crystal	symmetry	case	functional	remark	result
the aqueous cleavage of the In-P bond of In(OH)2(H2O)-PH2 (a cluster model of InP) by OH⁻	-	2 further explicit waters, etchant at 1 mol/L, hydrolysis	B3LYP-D4/C-PCM	this method missed its lab check; the metal has fewer neighbors than in many solids, so may react far more easily than its film; the metal may hold too few waters; ωB97M-V's barriers on metals are below measured ones	Gibbs energy rise at 25 °C (between the two points that set ωB97M-V's barrier) 130.1 kJ/mol
initially clean bixbyite Y₂O₃(111) after adsorption of 6.2 HBr/nm²	-	surface area of 1.94 nm² per cell	rev-vdW-DF2//r2SCAN+rVV10	a rebuilt layer, which a real surface needn't reach	shift of the vacuum level from the unmodified surface (against the potential deep in the slab) 1.04 eV
a-Ga₂O₃	-	O atom (bonded to 3 Ga; 2.45 Å from the defect) (the higher in coupling of 2 such) at interstitial H (charge -1; as a hydroxyl; nearest metals Ga at 2.5 Å, Ga at 2.6 Å, Ga at 3.1 Å, Ga at 3.1 Å and Ga at 3.2 Å)	HSE06 on r2SCAN geometries	such values missed their lab check; a learned potential made the glass; metals trap two of the electrons; includes a lasting rearrangement of the glass	quadrupole coupling C_Q of ¹⁷O 6.99 MHz
AlN	-	cadmium dopant on an aluminum site, charge 0, spin 1/2, about C3v symmetry, nucleus: Cd with 4 N at 2.12 to 2.26 Å, part of the defect, 2.26 Å from the atom with the most spin	DD-PBE0 on HSE06 geometries	the isotropic part lacks core polarization	isotropic ¹¹¹Cd hyperfine coupling a 425 MHz; axial ¹¹¹Cd hyperfine coupling b (A∥ = a + 2b) -57.2 MHz
amorphous In-Zn-O with In:Zn = 1:2	-	Zn atom (bonded to 4 O; 3.31 Å from the defect) at an O vacancy with one H 2.9 Å away (charge -1; as H on metal; the missing O was bonded to 4 Zn; the metals nearest to the vacant site are Zn at 1.5 Å, Zn at 1.6 Å, Zn at 1.8 Å, Zn at 2.3 Å and Zn at 3.2 Å)	r²SCAN	not checked against measurements; a learned potential made the glass; it may ionize in a larger cell; metals trap two of the electrons, and in HSE06 such forms are almost never as stable as charge +1; without the cell's charged background, about 0.2 eV higher per unit of positive charge; with the core hole its sign may differ	initial-state Zn 1s binding-energy shift (relative to its element's mean in the defect-free film) -0.07 eV; initial-state Zn 1s binding-energy shift (relative to the same atom without the defect) 0.09 eV
rutile GeO₂	#136	copper dopant on a germanium site, charge -2, spin 1/2, about C2h symmetry, nucleus: O with 3 Ge at 1.87 to 1.90 Å, 4.44 Å from the atom with the most spin, mean of 4 alike	HSE06	-	isotropic ¹⁷O hyperfine coupling a -1.39 MHz; axial ¹⁷O hyperfine coupling b (A∥ = a + 2b) -0.51 MHz; quadrupole coupling eQVzz/h of ¹⁷O 8.19 MHz; field-gradient asymmetry η 0.15; net spin on the atom (in its Voronoi cell) 0.002 electrons; net p spin on the atom (in its PAW sphere) 0.002 electrons
isolated V adatom on Al(100)	-	-	r2SCAN+rVV10	-	energy change on exchange with a surface atom -0.819 eV
LiF(100) facet	-	ligand transfer F* + SiFCl3 → Cl* + SiF2Cl2, which hands Cl to a top Li atom (originally bonded to 5 F), surface area of 1.18 nm² per cell	transition-state theory on RPBE//r2SCAN+rVV10	r2SCAN+rVV10 missed its lab check on barriers; a lower path may exist; the saddle may be that of another motion	log10 of the rate of crossing the barrier in s⁻¹ (from the gas at 1 Torr, per free site, 150 °C) -14.1; log10 of the rate of crossing the barrier in s⁻¹ (from the gas at 1 Torr, per free site, 250 °C) -11.3; log10 of the rate of crossing the barrier in s⁻¹ (from the gas at 1 Torr, per free site, 350 °C) -9.3
amorphous HfO₂ surface with OH at an areal density of 6.7 nm⁻²	-	O atom (in C4H10O3P; bonded to H and P; donating an H bond to O) of reacted BuPO3H2 (split into C4H10O3P (on Hf) and H (on O)), adsorbed at an areal density of 0.42/nm²	r2SCAN ΔSCF on r2SCAN+rVV10 geometries	its lab check passed, but had no case like this; one small patch, and a learned potential made the glass; other products may be lower	core-level O 1s binding energy (from the vacuum level of the adsorbate-free surface, calibrated to one measured line) 536.97 eV; core-level O 1s binding-energy shift (relative to the substrate's own line) 2.62 eV; initial-state part of the O 1s shift (relative to the substrate's own line) 0.93 eV; final-state (screening) part of the O 1s shift (relative to the substrate's own line) 1.69 eV
amorphous In-Ga-Zn-O (In:Ga:Zn = 1:1:2)	-	O atom (bonded to 2 In and 2 Zn; 2.59 Å from the defect) at interstitial H (charge -1; as a hydroxyl; nearest metals Zn at 2.5 Å, Zn at 2.6 Å, Zn at 2.6 Å, Zn at 2.6 Å and In at 2.7 Å)	r²SCAN	such values missed their lab check; a learned potential made the glass; it may ionize in a larger cell; metals trap two of the electrons, and in HSE06 such forms are almost never as stable as charge +1; includes a lasting rearrangement of the glass	quadrupole coupling C_Q of ¹⁷O 1.58 MHz; field-gradient asymmetry η 0.37
Ge-for-W substitution in amorphous Ru₄₆W₂₈N₂₆	-	average over sites	PBEsol on r2SCAN geometries	not checked against measurements; a learned potential made the glass; only 2 sites gave a value	substitution energy (against bulk Ge and bulk W) 1.32 eV
gas-phase oxidative addition MoHCp(CO)2 + N2H4 → MoH(NH2)2Cp(CO)2	-	-	r2SCAN-D4//ωB97X-D3(BJ)	the same calculation in ωB97M-V missed its lab check on transition metals' reaction enthalpies	reaction enthalpy at 298 K -169.5 kJ/mol
LaAlO₃ (amorphous)	-	one Kr atom, transition state at a single cell's bottleneck: centre to nearest atom of the empty glass 1.81 Å, shortest guest–glass separation Kr···O 2.56 Å	r2SCAN+rVV10	a learned potential made the glass; bonds of the glass change; what the saddle joins is unconfirmed; the barrier is only a lower bound for its path; a lower path may be missing	harmonic wavenumber of the guest with the glass held still (highest mode) 200 cm-1; harmonic wavenumber of the guest with the glass held still (2nd highest mode) 130 cm-1
bare p(2x2) Si(100) slab with buckled Si–Si dimers	-	gain peak (mostly the antisymmetric deformation of CH3 bonded to N) in the infrared difference spectrum (after less before, reacting groups only, field normal to the surface, 20 cm-1 line width) of the step Hf(NEtMe)4 → Hf(NEtMe)3* + NEtMe*, in-plane cell area of 1.2 nm²	r2SCAN+rVV10	not checked against measurements; the product may have lower forms	infrared intensity gained (per cell, as that of one line of the same height) 7.5 km/mol
gas-phase addition reaction of WO₂Cl₂ with HF giving WO(OH)Cl₂F	-	-	transition-state theory with Eckart tunneling on PW6B95-D3(BJ)//ωB97X-D3(BJ)	not checked against measurements; part of the path wasn't followed, so the barrier may be higher; may be far slower at low pressure	log10 of the rate constant in cm³ molecule⁻¹ s⁻¹ (100 °C, high-pressure limit) -17.5; log10 of the rate constant in cm³ molecule⁻¹ s⁻¹ (200 °C, high-pressure limit) -16.6; log10 of the rate constant in cm³ molecule⁻¹ s⁻¹ (300 °C, high-pressure limit) -16.0; log10 of the rate constant in cm³ molecule⁻¹ s⁻¹ (400 °C, high-pressure limit) -15.6
amorphous In-Ga-O with In:Ga = 2:1	-	In atom (bonded to 6 O; 3.91 Å from the defect) at interstitial H (charge +1; as a hydroxyl; nearest metals Ga at 2.3 Å, In at 2.4 Å, Ga at 2.6 Å, In at 3.0 Å and In at 3.4 Å)	LAK on r2SCAN geometries	such values missed their lab check, which had only other elements; a learned potential made the glass; the sign means little, as η is near 1	quadrupole coupling C_Q of ¹¹⁵In 146 MHz